DFT results

Crystal	System	Theory	Remark	Result
SiO2/Si(001) under 1.5% biaxial compressive strain	interstitial H (charge +1; 0.5 Å into the amorphous SiO2 from the interface; nearest its centre are H at 0.0 Å, Si at 1.5 Å and O at 2.4 Å) in a stack	PBEsol on HSE06 geometries	atoms' shifts narrowly missed their lab check; one small model of the interface; includes a wider rearrangement of the stack	defect-induced O 1s BE shift in the initial-state approximation (one atom, 3.9 Å from the defect center) 0.23 eV
a-SiO2/a-InGaZnO4 stack (model 2)	N on O's site with added H (charge +4; spin moment 2 μB; 2.6 Å into the amorphous InGaZnO4 from the interface; nearest its centre are O at 1.5 Å, H at 1.6 Å and N at 1.6 Å) in a stack	PBEsol on HSE06 geometries	atoms' shifts narrowly missed their lab check; one small model of the interface; includes a wider rearrangement of the stack	defect-induced O 1s BE shift in the initial-state approximation (one atom, 1.5 Å from the defect center) 3.62 eV; defect-induced Zn 2p BE shift in the initial-state approximation (one atom, 1.7 Å from the defect center) 1.55 eV; defect-induced O 1s BE shift in the initial-state approximation (one atom, 2.0 Å from the defect center) 0.81 eV; defect-induced O 1s BE shift in the initial-state approximation (one atom, 2.2 Å from the defect center) 1.57 eV; defect-induced O 1s BE shift in the initial-state approximation (one atom, 2.9 Å from the defect center) 0.20 eV; defect-induced O 1s BE shift in the initial-state approximation (one atom, 3.1 Å from the defect center) 0.82 eV
SiO2/4H-SiC (polar faces, model 3)	C dangling bond (backed by three Si) (charge -1; 0.8 Å into the 4H-SiC from the interface at the C face (000-1) of 4H-SiC; nearest its centre are C at 0.0 Å, Si at 1.8 Å and Si at 1.8 Å) in a stack	PBEsol on HSE06 geometries	atoms' shifts narrowly missed their lab check; one small model of the interface	defect-induced initial-state O 1s binding-energy shift for one atom 3.2 Å from the defect center (higher-valued of 2 site types at that distance) -0.50 eV
a-HfO2/a-SiO2 stack	interstitial H (charge +1; 2.3 Å into the amorphous SiO2 from the interface; nearest its centre are H at 0.0 Å, O at 1.0 Å and Si at 2.3 Å) in a stack	PBEsol on HSE06 geometries	atoms' shifts narrowly missed their lab check; one small model of the interface; includes a wider rearrangement of the stack; atoms move off their sites	defect-induced O 1s BE shift in the initial-state approximation (one atom, 1.0 Å from the defect center) 0.76 eV; defect-induced Si 2p BE shift in the initial-state approximation (one atom, 2.3 Å from the defect center) 0.41 eV; defect-induced O 1s BE shift in the initial-state approximation (one atom, 2.3 Å from the defect center) 0.30 eV; defect-induced O 1s BE shift in the initial-state approximation (one atom, 2.6 Å from the defect center) 0.41 eV; defect-induced O 1s BE shift in the initial-state approximation (one atom, 2.7 Å from the defect center) 0.55 eV; defect-induced Hf 4f BE shift in the initial-state approximation (one atom, 2.8 Å from the defect center) 0.19 eV